First-principles data

When CHCOH adsorbed on the Cu(111) surface is calculated with detailed balance with unit sticking on r2SCAN+rVV10//rev-vdW-DF2 (remark: the same calculation in rev-vdW-DF2 missed its lab check on binding energies), the log₁₀ of the desorption rate coefficient in s⁻¹ at 200 °C is -7.2, the log₁₀ of the desorption rate coefficient in s⁻¹ at 300 °C is -2.8 and the log₁₀ of the desorption rate coefficient in s⁻¹ at 400 °C is 0.2.